compound & symmetry & system & method & remark & axial hyperfine parameter b of ⁹¹Zr (defined by A∥ = a + 2b) [MHz] \\
\hline
HZO (HfZrO$_4$) & Pc & tantalum incorporated on the hafnium sublattice, polar orthorhombic phase, Hf and Zr in alternate (001) planes, charge -1, spin 1, about C1 symmetry, nucleus: Zr with 7 O at 2.05 to 2.33 Å, 3.36 Å from the atom with the most spin & DD-PBE0 on HSE06 geometries & hardly checked against measurements for such a metal; the isotropic part lacks core polarization & -0.49 \\